We ran vdW-DF2 on MgCdHg2S4 (P-4m2) and found that its energy of mixing from MgCd3S4 and MgHg3S4 in the P-4m2 structure is 1.754 meV/atom.